DFT results

crystal; case; method; remark; result
bare TiN(100); "reaction C2H2N3* + H2 → triazole + H* at a full inhibitor layer of 1,2,4-triazole (bound by triazole → C2H2N3* + ½ H2; 5.6 per nm²), 1.78 nm² cell, gas at 10 Pa"; transition-state theory on rev-vdW-DF2//r2SCAN+rVV10; "r2SCAN+rVV10 missed its lab check on layers' densities and losses; a higher saddle may lie on the way; the top comes before the co-reactant splits"; "k_B T² d ln k/dT for the reaction from the adsorbed state at 250 °C 1.22 eV; base-10 logarithm of the unimolecular rate constant from the adsorbed state in s⁻¹ at 250 °C -0.4; log10 of the reverse rate constant in s⁻¹ at 250 °C 10.9; lg of the reactive collision probability at the surface at 250 °C -15.3"
amorphous HfO2 with 6.7 OH per nm²; reaction acetone → C3H5O* + H* (as an enolate), 1.19 nm² cell; r2SCAN+rVV10; "this method missed its lab check on barriers; one patch of a glass that a learned potential made"; "surface reaction barrier starting from the adsorbed state 0.73 eV; transition-state energy relative to the separated reactants -0.33 eV"
amorphous SiO₂ with 4.1 OH/nm²; "reaction O-H* + AlHMe2 → O-AlHMe* + CH4 (AlHMe2 = hydridodimethylaluminium) at a full inhibitor layer of (dimethylamino)trimethylsilane (bound by SiMe3(NMe2) + H* → SiC3H9* + C2H7N; 2.8 per nm²), 1.45 nm² of surface per supercell"; ωB97M-V//r2SCAN+rVV10; "not checked against measurements; one patch of a glass that a learned potential made; the slab has a lower form"; "transition-state energy relative to the separated reactants 0.07 eV; surface reaction barrier starting from the adsorbed state 1.00 eV; shift of the transition-state energy by the inhibitor, inhibited less uninhibited surface, each at its best site 0.81 eV; energy of the adsorbed products relative to the separated reactants -2.07 eV; ΔE_r for non-interacting reactants going to non-interacting products -2.12 eV"
bare tungsten(110); "reaction C3H7O* → C3H6 + OH* at a full inhibitor layer of isopropanol (bound by iPrOH → C3H7O* + ½ H2; 4.0 per nm²), 1.48 nm² of surface per supercell"; r2SCAN+rVV10; this method missed its lab check on layers' densities and losses; "energy barrier 0.96 eV; largest barrier from any local minimum along the path 1.10 eV; energy change of reaction, with the products still adsorbed 0.32 eV; ΔE_rxn (separated products) 0.76 eV; energy of desorption of the volatile product 0.45 eV"
bare ruthenium(0001); "reaction Si(OH)(OtBu)3 → Si(OH)(OtBu)2* + OtBu* (Si(OH)(OtBu)3 = tris(tert-butoxy)(hydroxy)silane) at a full inhibitor layer of butanethiol (bound by BuSH → C4H9S* + ½ H2; 5.7 per nm²), less one molecule per cell,, 1.57 nm² of surface per supercell"; r2SCAN+rVV10; "not checked against measurements; from a constrained structure, not a true saddle"; "transition-state energy relative to the separated reactants 6.75 eV; surface reaction barrier starting from the adsorbed state 7.48 eV; shift of the transition-state energy by the inhibitor, inhibited less uninhibited surface, each at its best site 8.18 eV"
bare copper(111); "reaction Ru(tmm)(CO)3 → Ru(CO)3* + tmm* (Ru(tmm)(CO)3 = tricarbonyl(trimethylenemethane)ruthenium) at a full inhibitor layer of 2,2,6,6-tetramethyl-3,5-heptanedione (enol) (bound by Hthd → C11H19O2* + ½ H2; 1.3 per nm²), 1.48 nm² supercell, gas pressure 10 Pa"; transition-state theory on r2SCAN+rVV10; "not checked against measurements; a higher saddle may lie on the way; from a constrained structure, not a true saddle; the inhibitors move aside, over an unknown barrier; the top may be a constrained point on the way into the layer; with estimated vibrations"; "k_B T² d ln k/dT for the reaction from the adsorbed state at 250 °C 0.47 eV; base-10 logarithm of the unimolecular rate constant from the adsorbed state in s⁻¹ at 250 °C 8.5; log10 of the reverse rate constant in s⁻¹ at 250 °C 1.4; log10 of the site-normalized forward reaction rate in s⁻¹ at 250 °C, treating the reaction as irreversible 1.3"